Simulation summary

Q: What does ωB97M-V//PBE0-D3(BJ) give for the gas-phase reaction Co(CO)2(NO)(PH3) → Co(CO)2(NO) + PH3 (remark: this method missed its lab check; the functionals disagree widely; spin-contaminated)?
A: The reaction enthalpy for bond cleavage at 298 K is 103.9 kJ/mol, the reaction Gibbs free energy at 298 K and 1 bar is 58 kJ/mol, the reaction Gibbs free energy at 500 K and 1 bar is 25 kJ/mol and the reaction Gibbs free energy at 700 K and 1 bar is -7 kJ/mol.

Q: What does PBE0-D3(BJ) give for the gas-phase reaction Ta(NEt2)5 → Ta(NEt2)4 + NEt2 (remark: not checked against measurements)?
A: The reaction enthalpy for bond cleavage at 298 K is 242.2 kJ/mol and the reaction entropy at 298 K and 1 bar is 260 J/(mol K).